SCAN gives monoclinic O5 S1 Sr2 in #12 an energy of formation of -2.57 eV per atom.
PBE gives cubic Al1 Pt1 Ta6 in #200 an energy of formation of -0.28 eV per atom.